Calculated properties

According to vdW-DF-C09, beta-MgCl2 (P-3m1) has a shear modulus (Hill average) of 16.29 GPa, a Young's modulus (Hill average) of 40.65 GPa, an elastic constant C11 of 75.75 GPa, an elastic constant C12 of 18.85 GPa, an elastic constant C13 of 10.55 GPa and an elastic constant C33 of 32.81 GPa. At the PET-OMAD-S (machine-learned potential) level, Be9Mg2Ga (P-62m) shows a shear modulus (Hill average) of 52.84 GPa, a Young's modulus (Hill average) of 132.2 GPa and a highest zone-centre vibration of the computed cell of 651.7 cm⁻¹.